Task: estimate the rev-vdW-DF2 result for the Al(CH2CHCH2)I2* fragmentation step giving AlI2* + CH2CHCH2* on an IrAl(110) slab with an Al/Ir mixed termination (remark: this method missed its lab check).
Answer: Ea from the adsorbed reactant 1.00 eV and TS energy vs. gas-phase reactant -2.72 eV

Task: estimate the scalar-relativistic r2SCAN result for a single gas-phase pair of neutral Ne and Ca atoms (lowest electronic state found, unrestricted calculation).
Answer: net number of unpaired electrons at 2.8 Å 0.00, net number of unpaired electrons at 3 Å 0.00, net number of unpaired electrons at 3.25 Å 0.00 and net number of unpaired electrons at 3.5 Å 0.00

Q: What does r2SCAN-D4/SMD//B3LYP-D4 give for the aqueous cleavage of the Si-O bond of Si(OH)3-OSiH3 (a cluster model of SiO2) by HF (1 further explicit water, etchant at 1 mol/L, associative path) (remark: this method missed its lab check; in ωB97M-V/SMD it lies below a neighboring minimum, so is no barrier from that side)?
A: The G_rel of the 3rd TS (Si-O bond-breaking step, T = 25 °C, zero at isolated reactants) is 32.1 kJ/mol.

Q: What does CCSD(T)//ωB97X-D3(BJ) give for the O⁻ + RuCl2⁺ ion-pair channel of gas-phase RuOCl2 under electron impact (remark: not checked against measurements; some of this molecule's thresholds have a large triples correction; a ground state's spin is unsure; spin-contaminated)?
A: The thermochemical threshold Eth(0 K) is 12.76 eV.

Q: What does DFT (r2SCAN) give for a freestanding 1.77 nm thick membrane with (001) surface orientation, made of NbAs [I41md, #109] (thickness: 12 atomic layers, termination: asymmetric (Nb on top), adsorbate: N (ordered, top side only), coverage: 8.3 atoms/nm²)?
A: The relaxed d_1,2 (top layer = 1) is 1.213 Å, the relaxed d_2,3 (top layer = 1) is 1.921 Å and the relaxed d_3,4 (top layer = 1) is 0.979 Å.

Task: estimate the HSE06 on r2SCAN geometries result for an O atom (bonded to 3 In and 1 Zn; 2.63 Å from the defect) at interstitial H (charge -1; as H on metal; nearest metals In at 1.9 Å, In at 1.9 Å, Zn at 2.9 Å, Ga at 3.1 Å and Zn at 3.7 Å) in amorphous InGaZnO4 cooled from the melt at 270 K/ps (remark: such values missed their lab check; a learned potential made the glass; usually not the lowest form at this charge).
Answer: ¹⁷O quadrupolar coupling constant C_Q -1.89 MHz

Task: estimate the RPBE//rev-vdW-DF2 result for the reaction Ta(NH)Cl5* → Ta(HCl)NCl4* on N-terminated ε-TaN(10-11) (remark: the path may rise further; only an estimate, as no saddle converged; the top lies below the separated reactants or products).
Answer: Ea from the adsorbed reactant 0.62 eV

Q: What does RPA@PBEsol//r2SCAN+rVV10 give for the reaction HF(g) → HF(surface, split or whole) on α-quartz SiO2(0001) with 9.7 geminal silanols per nm², after adsorbing 1.4 HF per nm² (1.44 nm² cell) (remark: not checked against measurements)?
A: The average ΔE of reaction over the coverage range from zero to the present coverage is -0.64 eV.

Q: What does r2SCAN+rVV10 give for the reaction N(surface) + 3 HCl(g) → 3 Cl(surface) + NH3(g) on initially bare (10-10) surface of GaN after replacing 1.0 N per nm² with 3 Cl each (0.99 nm^2 surface supercell) (remark: not checked against measurements)?
A: The average ΔE of reaction over the coverage range from zero to the present coverage is -4.65 eV.

Task: estimate the r2SCAN+rVV10//rev-vdW-DF2 result for NiSi(111), Ni/Si-terminated: SiH2SiH2* → 2 SiH2* (remark: not checked against measurements).
Answer: ΔE of reaction with adsorbates at infinite separation -0.03 eV

Q: What does HSE06 on r2SCAN geometries give for an O atom (bonded to 1 In and 2 Ga; 3.93 Å from the defect) at an O vacancy holding one H (charge +1; as H on metal; the missing O was bonded to 2 In and 1 Ga; nearest metals Ga at 1.7 Å, In at 2.1 Å, In at 3.3 Å, In at 3.5 Å and Ga at 3.6 Å) in non-crystalline In–Ga–Zn oxide with [In]:[Ga]:[Zn] = 2:3:1 (remark: such values missed their lab check; a learned potential made the glass)?
A: The ¹⁷O quadrupolar coupling constant C_Q is 5.99 MHz.

Task: estimate the binary-encounter-Bethe (BEB) theory on Hartree-Fock orbitals with an ωB97M-V threshold result for gaseous TeO2Cl2 (name: dichlorodioxotellurium) (remark: not checked against measurements).
Answer: total electron impact ionisation cross-section at 100 eV 11.7 Å², total electron impact ionisation cross-section at 200 eV 9.53 Å², total electron impact ionisation cross-section at 500 eV 5.69 Å² and total electron impact ionisation cross-section at 1000 eV 3.47 Å²

Q: What does r2SCAN+rVV10 give for polar orthorhombic (Pca21) ZrO2 with Lu on 6.25% of the cation sites and compensating vacancies on 1.56% of the O sites (stress-free, one quasi-random Zr30Lu2O63 cell, single domain, axis 1 the long one and 3 along the polarization as counted from fluorite) (remark: not checked against measurements)?
A: The 33 component of the piezoelectric strain tensor d is -2.3 pm/V, the 31 component of the piezoelectric strain tensor d is -1.4 pm/V, the 32 component of the piezoelectric strain tensor d is -3.2 pm/V, the 15 component of the piezoelectric strain tensor d is -2.2 pm/V, the 24 component of the piezoelectric strain tensor d is 8.7 pm/V and the substrate-clamped piezoelectric response d33,f along c is -3.84 pm/V.

Q: What does PBEsol ΔSCF on r2SCAN geometries give for an O atom (bonded to 1 Ti at 1.93 Å and 2 Zr at 2.04 to 2.17 Å; 1.9 Å into the monoclinic ZrO2(010) from the electrode's outer plane) in a stack of TiN(001)/m-ZrO2(010)/TiN(001) stack with 5.5 extra O atoms per nm² (remark: atoms' shifts narrowly missed their lab check; one small model of the interface; the oxide's binding energies are probably too high)?
A: The EB(O 1s) relative to EF, calibrated to one measured peak is 530.19 eV.

Task: estimate the rev-vdW-DF2 result for the CH3N(CH)CH2* fragmentation step giving CH3NCH2* + CH* on a RhAl(110) slab with an Al/Rh mixed termination.
Answer: d(C–N) at the transition state for the bond being cleaved 2.17 Å, magnitude of the TS imaginary frequency with the slab atoms held fixed 261 1/cm, total net Bader charge of the adsorbed species in the TS geometry -1.12 e and E_ZPE(TS) − E_ZPE(IS) -0.14 eV

Task: estimate the r2SCAN-D4//ωB97X-D3(BJ) result for the product complex of the gas-phase protolysis MoCp(CO)2(NO) + N2H4 → Mo(NH2NH)(CO)2(NO) + CpH (singlet spin state) (remark: not checked against measurements).
Answer: ΔH_298 with respect to the isolated reactants 64.4 kJ/mol

Q: What does PBE0-D3(BJ) give for gaseous PEt3?
A: The μ is 1.33 D, the HOMO energy, E_HOMO is -6.24 eV, the computed HOMO/LUMO gap, ΔEH-L is 6.11 eV, the zero-point vibrational energy (ZPVE) is 522.0 kJ/mol, the molar entropy under standard conditions of pressure, 298 K is 410 J/(mol K) and the harmonic ν̃ of the most intense IR band is 3120 1/cm.

Q: What does DFT (r2SCAN) give for polar orthorhombic HfO2 (space group 29) with cation-site Be at 9.38% and compensating O vacancies on 4.69% of the O sublattice (mechanically free, single Hf29Be3O61 SQS, monodomain, long axis as 1, polarization as 3, sign of P taken from the fluorite reference) (remark: not checked against measurements; the polar phase is strongly distorted; a more distorted form of the stress-free polar phase is lower)?
A: The 33 component of the piezoelectric strain tensor d is -1.0 pm/V, the 31 component of the piezoelectric strain tensor d is -2.4 pm/V, the 32 component of the piezoelectric strain tensor d is -1.7 pm/V, the 15 component of the piezoelectric strain tensor d is -0.7 pm/V, the 24 component of the piezoelectric strain tensor d is 8.5 pm/V and the substrate-clamped piezoelectric response d33,f along c is -2.13 pm/V.

Task: estimate the CCSD(T)//ωB97X-D3(BJ) result for gaseous tBuCl (name: tert-butyl chloride) (remark: not checked against measurements).
Answer: EA_ad (anion is a loosely bound fragment complex) 0.25 eV and VDE of the anion (dissociated into weakly bound fragments) 3.28 eV

Task: estimate the ωB97M-V/C-PCM//B3LYP-D4 result for the aqueous cleavage of the Si-O bond of Si((CH2)3NH2)(OH)2-OSiH3 (a cluster model of a low-k film or a silane's monolayer) by OH⁻ (3 additional explicit water molecules, 1 M etchant, associative mechanism) (remark: this method missed its lab check).
Answer: Gibbs free energy barrier at 25 °C (largest rise from the reactants or any preceding minimum) 56.6 kJ/mol and log10 of the per-bond transition state theory rate in s⁻¹ at 25 °C in 1 M etchant 2.9

Task: estimate the HSE06+D3(BJ)//r2SCAN+rVV10 result for W_6 on single-layer WS2 (lowest-energy geometry found, no chemical reaction with the support) (remark: the same calculation in r2SCAN+rVV10 missed its lab check; rests on an intact structure that is metastable against reacting with the surface).
Answer: E_4 + E_2 − EN (adsorbed clusters, N the total number of atoms) 6.34 eV

Q: What does B2GP-PLYP-D3(BJ)//ωB97X-D3(BJ) give for the electron-induced loss of a singly charged oxygen cation from gas-phase ReO2Cl3 leaving neutral ReOCl3 and 2 free electrons (remark: not checked against measurements)?
A: The thermochemical threshold Eth(0 K) is 18.56 eV.

Q: What does r2SCAN+rVV10 give for the band of the O-H stretch of hydrogen-bonded OH bonded to two Al (one mode per cell) at the reacting site after the step O-H* + SiCl4 → O-SiCl3* + HCl on hydroxyl-terminated α-Al2O3(0001) (15.3 μ-OH/nm²) (supercell cross-section 1.4 nm²) (remark: such values missed their lab check in r2SCAN+rVV10; the product may have lower forms)?
A: The harmonic vibrational frequency is 3771 1/cm and the harmonic band position after H → D exchange is 2746 1/cm.

Task: estimate the B3LYP-D4/C-PCM result for the second transition state in the aqueous cleavage of the Si-O bond of Si(CH3)3-OSiH3 (a cluster model of a low-k organosilicate) by HF2⁻ (3 further explicit waters, etchant at 1 mol/L, associative path; at this point: Si-O breaks and H transfer).
Answer: internuclear distance of the scissile Si–O bond to the leaving group 2.265 Å and imaginary frequency (absolute value) 102 1/cm